First-principles data

formula, method, remark, result
the gas-phase reaction [GaMe2F]2 → 2 GaMe2F, ωB97M(2)//PBE0-D3(BJ), -, dissociation enthalpy at 298 K 159.9 kJ/mol
gas-phase reaction [AlMe2(OEt)]2 → 2 AlMe2(OEt), ωB97M-V//PBE0-D3(BJ), not checked against measurements, dissociation enthalpy at 298 K 249.3 kJ/mol; Gibbs energy change on reaction at 298 K and 1 bar 181 kJ/mol; Gibbs energy change on reaction at 500 K and 1 bar 134 kJ/mol; Gibbs energy change on reaction at 700 K and 1 bar 90 kJ/mol
gas-phase reaction [Li(OiPr)]2 → 2 Li(OiPr), PBE0-D3(BJ), not checked against measurements, dissociation enthalpy at 298 K 242.9 kJ/mol; entropy change of the reaction at 298 K and 1 bar 173 J/(mol K)
gas-phase reaction [ZnCl(SMe)]2 → 2 ZnCl(SMe), r2SCAN-D4//PBE0-D3(BJ), not checked against measurements, dissociation enthalpy at 298 K 134.7 kJ/mol